DFT results

## germanium dangling bond back-bonded to three germanium atoms near the interface of GeO2 with Ge(001), 1.5 Å into the Ge from interface 2, total charge 0, reaction: Ge• + HCl → Ge-Cl + H
RPBE results
remark: one path at one site in one model; the released atom ends up bonded, not free; an end point may not be fully relaxed; the path dips below its start; the reactants have a lower arrangement; not checked against measurements
initial-state energy relative to the isolated neutral dangling bond and gas-phase HCl: 2.07 eV

## dangling orbital on arsenic back-bonded to two Ga atoms close to where Al2O3 meets the As-terminated (001) face of GaAs, 0.7 Å into the GaAs from interface 1, the upper As-terminated (001) face of GaAs against Al2O3, total charge 0, reaction: among the atoms of As• + HCl, a step that breaks Cl-H and forms As-H and Al-Cl
RPBE results
remark: one path at one site in one model; not checked against measurements
initial-state energy relative to the isolated neutral dangling bond and gas-phase HCl: 1.37 eV

## a Ge dangling bond (backed by three Ge) near the interface of HfO2 on Ge(001), 0.7 Å into the Ge from interface 2, the lower (001) face of Ge against HfO2, total charge 0, reaction: among the atoms of Ge• + HCl, a step that breaks Ge-Ge, Hf-O and O-H and forms Ge-H and Hf-Cl
LC-ωPBE results
remark: one path at one site in one model; an end point may not be fully relaxed; not checked against measurements
initial-state energy relative to the isolated neutral dangling bond and gas-phase HCl: -1.20 eV

## a Si dangling bond (backed by two Si and one O) near the interface of HfO2/SiO2 on Si(001) (model 2), 0.5 Å into the Si from interface 1, the upper (001) face of Si against SiO2, total charge 0, reaction: Si• + HCl → Si-Cl + H
HISS results
remark: one path at one site in one model; not checked against measurements
initial-state energy relative to the isolated neutral dangling bond and gas-phase HCl: -0.03 eV
TS energy referenced to the separated reactants, neutral dangling bond and gas-phase HCl: 0.65 eV
final-state energy relative to the isolated neutral dangling bond and gas-phase HCl: 0.01 eV
ΔE(∞), reactants and products each at infinite separation: -0.04 eV